DFT results

ωB97X-D3(BJ) run on intermediate in the gas-phase ligand-exchange reaction WHBr₄ + BH₃ → WH₂Br₃ + BH₂Br, doublet, with both the old and the new bonds finished: total spin population on the atoms of the first reactant = 0.99